Simulation summary

When tetragonal Cu2Pd2O3 (I4_1/amd) (temperature: 900, bands: hse06, carriers: electrons, doping: 19) is calculated with perturbation theory (r2SCAN+U), the AMSET input high-frequency relative permittivity is 9.1. When monoclinic Ag2ZnGeTe4 (Pc) (temperature: 300) is calculated with Boltzmann equation in r2SCAN+rVV10, the average κL at room temperature (BTE, r2SCAN) is 0.90 W/m-K, the lattice contribution to the thermal conductivity along the least conducting axis at room temperature, calculated by solving the BTE with the r²SCAN functional is 0.85 W/m-K, the r2SCAN Boltzmann-transport lattice thermal conductivity anisotropy (highest/lowest direction) at room temperature is 1.14, the ⟨Γ/ω⟩ (phonon BTE, r2SCAN, 300 K) is 4.22 % and the off-diagonal fraction κOD/κL at room temperature (BTE, r2SCAN) is 11.64 %. We ran HSE06 on orthorhombic Zn3CrN4 (Pmn2_1) and found that its calculated minimum vertical gap between the valence and conduction bands is 2.56 eV. We ran r2SCAN on rhombohedral Tl6TeO12 (R-3) and found that its G is 43 GPa and its Young's modulus E is 117 GPa.